At the DFT-PBE level, U2LaTe6 (Immm, #71) shows a volume of 32.3 Å³ per atom.
At the r2SCAN+rVV10 level, AuCdRbSe2 (Cmme, #67) shows a volume of 28.5 Å³ per atom.